DFT results

HSE06//r²SCAN+rVV10 gives the reaction HCl(g) → Cl(surface) + 1/2 H2(g) on initially clean Ge(100)-p(2×2) with buckled dimers after adsorption of 12.5 Cl atoms per nm² (1.28 nm^2 surface supercell) (remark: r2SCAN+rVV10 missed its lab check on metals; a rebuilt layer, which a real surface needn't reach) a mean reaction energy (from zero up to this coverage) of -0.60 eV.
RPA@PBEsol//r²SCAN+rVV10 gives AlCl3/Si(100)-(2×1) with NH2 and H on opposite ends of each dimer and every NH2 on the same side of the row (undissociated, 0.85 molecules/nm²) (remark: not checked against measurements; counts from the monomer, though the vapour can be largely dimers) an adsorption energy (negative if bound) of -1.96 eV.
r²SCAN+rVV10 predicts that an O vacancy near the interface of HfO2/SiO2 on Si(001) (2.1 Å into the amorphous SiO2 from interface 3, the second interface of SiO2 with HfO2, total charge 0, reaction: Si-Si + H2 → Si-H + H-Si) (remark: one path at one site in one model; not checked against measurements) has a forward barrier of 1.55 eV, a reverse barrier of 3.35 eV and a reaction energy (final less initial state) of -1.80 eV.
ωB97X-D3(BJ) gives the product complex (PC) for the ligand exchange RhCl(CO)2(g) + SiH2Cl2(g) → RhH(CO)2(g) + SiHCl3(g) (in the singlet electronic state) a Rh-Cl distance (bond that the reaction breaks) of 3.73 Å, a Rh-Cl Mayer bond order (bond that the reaction breaks) of 0.02, a Si-H distance (bond that the reaction breaks) of 3.69 Å, a Si-H Mayer bond order (bond that the reaction breaks) of 0.00, a Rh-H distance (bond that the reaction forms) of 1.62 Å and a Rh-H Mayer bond order (bond that the reaction forms) of 0.87.